DFT-r2SCAN gives Y8ZnAl2 intermetallic (#12) a nearest neighbours (Y–Zn) of 2.96 Å and a nearest neighbours (Y–Al) of 3.08 Å.